Computed values

Crystal	Space group	Case	Method	Phonon frequency below which 50% of the heat is carried [cm-1]	Phonon frequency below which 90% of the heat is carried [cm-1]
SnP<sub>2</sub>S<sub>6</sub>	R3, No. 146	at 300 K	r²SCAN+rVV10	41	82
BaHo2O4	Pnma	at 300 K	r2SCAN	58	134
SrMnIrO<sub>6</sub> (strontium manganese iridium oxide)	P312, No. 149	at 300 K	r²SCAN+U	69	150
La<sub>2</sub>PdO<sub>4</sub> (lanthanum palladium oxide)	P4/ncc, No. 130	at 300 K	r2SCAN	47	117